Computed values

| compound | case | method | remark | length of the shortest germanium–germanium bond [Å] | max. Ge-Ge bond distance [Å] | length of the Ge-Pt bond to the adsorbed species [Å] |
|---|---|---|---|---|---|---|
| adsorbate-free Ge(100) with buckled Ge-Ge dimers in a p(2×2) arrangement | surface Ge atom (bonded to 3 Ge, and to Pt of the adsorbate; 0.2 Å below the adsorbate-free surface's top heavy atom; one of 2 alike) beside intact adsorbed Pt(MeCp)Me3, at a coverage of 0.78/nm² | r2SCAN+rVV10 | partly dissociated, with a bond stretched by over 18%; at best metastable, as a reacted form is lower | 2.45 | 2.54 | 2.62 |